Simulation summary

| compound | space group | system | functional | remark | result |
|---|---|---|---|---|---|
| ordered LiBr$_{0.5}$I$_{0.5}$ (010) | Cm | t$_{film}$ = 4.3 Å | HISS | - | calculated bandgap 6.21 eV |
| Cs$_{3}$Te$_{2}$Se$_{2}$ | P$\bar{1}$ | - | DFT-HSE06 | - | calculated bandgap 0.00 eV |
| TiAg$_{2}$Al$_{9}$ | P4/mmm | - | DFT-r2SCAN | - | length of lattice vector a 3.963 Å; cell parameter along the c axis 12.38 Å |
| InGa$_{3}$P$_{3}$Sb | Pm | neutral $\mathrm{Ga_{In}}$, 32-atom cell, μ$_{i}$ = μ$_{i}$(pure element) | DFT-r2SCAN | - | formation enthalpy -0.39 eV |
| La3NPSb | P21/m | Y substituting for La (16-fold site), 1 in 12 | DFT-HSE06 | - | calculated HOMO-LUMO gap 0.000 eV |
| CoAl3 | P-1 | neutral Co-on-Al antisite (site 1 of 7), 32-atom cell | r²SCAN+rVV10 | - | N(E) within ~0.4 eV of E$_{F}$ 0.312 states/eV per atom; spin polarisation in the vicinity of the Fermi level -9.03 %; total spin moment per cell 2.981 μB; largest single-site spin moment (m$_{max}$) 1.656 μB |
| Ga$_{6}$PAs$_{2}$Sb$_{3}$ | Cm | neutral $\mathrm{P_{Sb}}$ (site 1 of 3), 36-atom cell, μ$_{i}$ = μ$_{i}$(pure element) | DFT (LDA) | doubtful: it includes the strain energy of another functional's geometry | formation enthalpy -0.21 eV |
| Y$_{3}$Cu$_{2}$Zn$_{4}$ | C2/m | - | DFT-r2SCAN | - | N(E) within ~0.2 eV of E$_{F}$ 0.751 states/eV per atom |
| Y$_{6}$Ga$_{2}$Al | P$\bar{6}$2m | - | AM05 | - | N(E) within ~0.4 eV of E$_{F}$ 1.311 states/eV per atom |
| CaLaNiCu (010) | Amm2 | t$_{film}$ = 3.9 Å | HSEsol | doubtful | N(E) within ~0.2 eV of E$_{F}$ 0.711 states/eV per atom |
| ordered AlP$_{0.4}$As$_{0.6}$ (100) | C2 | t$_{film}$ = 4.4 Å | DFT-r2SCAN | - | ionisation energy 4.95 eV |
| Sc4Ir3Ag | R-3m | - | r²SCAN+SOC | - | N(E) within ~0.2 eV of E$_{F}$ 0.506 states/eV per atom |